Calculated properties

Q: What does r²SCAN molecular dynamics give for the recoil ejection of Cu from the surface of (111) surface of copper, initially bare, with 13.7 oxygen atoms added per square nanometer (kick along the outward normal to the Cu atom, which has 4 Cu-Cu and 2 Cu-O bonds to the surface and lies 0.93 Å below the highest atom, 0.66 nm² cell at 0 K, one trajectory after a recoil of 7.974 eV)?
A: The magnetic moment within the Cu's atomic spheres (at 10.49 fs) is 0.00 μB, the magnetic moment within the Cu's atomic spheres (at 22.53 fs) is 0.00 μB, the magnetic moment within the Cu's atomic spheres (at 35.57 fs) is 0.00 μB, the magnetic moment within the Cu's atomic spheres (at 47.34 fs) is 0.00 μB, the magnetic moment within the Cu's atomic spheres (at 62.7 fs) is 0.00 μB and the magnetic moment within the Cu's atomic spheres (at 79.8 fs) is 0.07 μB.